Simulation summary

| Crystal | System | Functional | Remark | Shortest bond from adsorbate Mo to surface Mo [Å] | Shortest bond from adsorbate Cl to surface Mo [Å] | Shortest bond from adsorbate O to surface Mo [Å] | Longest Mo-Cl bond length within the adsorbate [Å] | Longest Mo-O bond length within the adsorbate [Å] |
|---|---|---|---|---|---|---|---|---|
| MoO₂Cl₂ adsorbed on Mo(321) already carrying 7.2 Cl adatoms per square nanometre | slab cell with a surface area of 1.11 nm² | rev-vdW-DF2 | the layer rearranges into a higher form than its reference, and a lower one may exist | 2.52 | 2.46 | 2.03 | 2.48 | 2.09 |